crystal  symmetry  case  theory  remark  ¹⁹F principal hyperfine coupling constant (smallest in magnitude) [MHz]  principal fluorine-19 hyperfine coupling of intermediate magnitude [MHz]  ¹⁹F principal hyperfine coupling constant (largest in magnitude) [MHz]  core spin-polarization component of the ¹⁹F isotropic HFCC [MHz]
ordered Hf0.5Zr0.5O2  Pc, #7  F-W pair (F_O–W_Hf), polar orthorhombic phase, Hf and Zr in alternate (001) planes, charge -1, spin 1, on the O site with 2 Hf and 1 Zr at a mean 2.11 Å, about C1 symmetry, nucleus: F with 1 Zr at 2.29 Å, 1 Hf at 2.30 Å, 1 W at 2.32 Å and 2 O at 2.52 to 2.58 Å, part of the defect, 2.32 Å from the atom with the most spin  HSE06 hybrid DFT  in a test radical the isotropic part was over 25% off the all-electron value  27.2  35.6  53.2  -3.42
monoclinic HfO2  P21/c  F on O's site next to Y on Hf's site, charge +1, spin 1/2, on the O site with 3 Hf at a mean 2.08 Å, about C1 symmetry, nucleus: F with 2 Hf at 2.11 to 2.26 Å and 1 Y at 2.23 Å, part of the defect, 2.82 Å from the atom with the most spin  HSE06 hybrid DFT  in a test radical the isotropic part was over 25% off the all-electron value  -3.69  -4.01  10.1  -1.70
4H-SiC  P63mc, #186  Ga-F pair (Ga_Si–F_i), 4H polytype, charge -1, spin 1/2, on the hexagonal site of Si, about C1 symmetry, nucleus: F with 2 Si at 1.79 to 1.97 Å and 1 Ga at 1.95 Å, part of the defect, 2.25 Å from the atom with the most spin  HSE06 hybrid DFT  this charge is never the stable one; in a test radical the isotropic part was over 25% off the all-electron value  84.4  84.9  410  -72.9